- HfTiO4 (I41/a), Al on Ti's site: HSE06 (-/+) level relative to the valence band maximum 0.95 eV, (-/+) level's depth below the conduction band minimum 4.02 eV